DFT results

According to HSE06, an isolated sheet of GeP has an electron affinity (EA) of 3.57 eV.
According to HSE06@PBE, an isolated sheet of WSe<sub>2</sub> (at the lattice parameters of WS<sub>2</sub>) has an electron affinity (EA) of 3.21 eV.
At the r²SCAN level, an isolated sheet of H<sub>2</sub>CdO<sub>2</sub> (strained -1% along both in-plane axes) shows an electron affinity (EA) of 1.74 eV.
At the r²SCAN level, an isolated sheet of MoSSe (remark: doubtful) shows an electron affinity (EA) of 4.64 eV.
At the HSE06 level, an isolated sheet of SnSb<sub>2</sub>Te<sub>4</sub> shows an electron affinity (EA) of 4.10 eV.
According to WC, an isolated sheet of Sb<sub>2</sub>SeTe<sub>2</sub> (strained +0.8% along both in-plane axes) (remark: doubtful) has an electron affinity (EA) of 4.28 eV.
At the PBE level, an isolated sheet of Mo<sub>2</sub>WS<sub>6</sub> (strained +3.6% along both in-plane axes) shows an electron affinity (EA) of 4.79 eV.
At the PBE level, a sheet of YInTe2Cl2 (+2.4% biaxial strain in its plane) (remark: doubtful) shows an electron affinity (EA) of 3.98 eV.
At the LDA level, an isolated sheet of In<sub>3</sub>Se<sub>2</sub>S (remark: doubtful) shows an electron affinity (EA) of 4.77 eV.
According to PBEsol, an isolated sheet of LiSbSeTe has an electron affinity (EA) of 4.25 eV.
According to HSE06, an isolated sheet of SnSSe has an electron affinity (EA) of 5.20 eV.
At the rev-vdW-DF2 level, an isolated sheet of ZrSSe (remark: doubtful) shows an electron affinity (EA) of 5.46 eV.
At the PBE level, a sheet of InSe (+1.2% uniaxial strain in its plane, at right angles to a shortest lattice vector) shows an electron affinity (EA) of 4.55 eV.
At the PBEsol+D3 level, an isolated sheet of As<sub>2</sub>S<sub>3</sub> shows an electron affinity (EA) of 3.73 eV.
According to SCAN, an isolated sheet of CrCl<sub>3</sub> has an electron affinity (EA) of 4.40 eV.
At the HSE06@PBE level, a sheet of SbI3 (+1.6% biaxial strain in its plane) shows an electron affinity (EA) of 3.84 eV.
According to PBE, a sheet of W2S3Se (-1.5% uniaxial strain along a shortest lattice vector) (remark: doubtful) has an electron affinity (EA) of 3.39 eV.
At the PBEsol level, a sheet of CuInP2Se6 (+1% uniaxial strain along a shortest lattice vector) shows an electron affinity (EA) of 4.50 eV.
At the HSE06@PBE level, an isolated sheet of PtSn<sub>2</sub>S<sub>4</sub>Se<sub>2</sub> (strained -0.8% along both in-plane axes) shows an electron affinity (EA) of 4.63 eV.
At the r²SCAN level, an isolated sheet of GaSe shows an electron affinity (EA) of 3.58 eV.
At the r²SCAN level, an isolated sheet of ZrHf<sub>3</sub>Se<sub>4</sub>Te<sub>4</sub> (strained +3% along both in-plane axes) (remark: doubtful) shows an electron affinity (EA) of 4.73 eV.
According to rev-vdW-DF2, an isolated sheet of Sb<sub>2</sub>Se<sub>2</sub>Te (strained +1.5% along both in-plane axes) (remark: doubtful) has an electron affinity (EA) of 3.76 eV.
According to HSEsol, a sheet of MoSe2 has an electron affinity (EA) of 3.88 eV.
According to r2SCAN+rVV10, an isolated sheet of Pb<sub>3</sub>CaI<sub>8</sub> (strained +3% along both in-plane axes) has an electron affinity (EA) of 3.72 eV.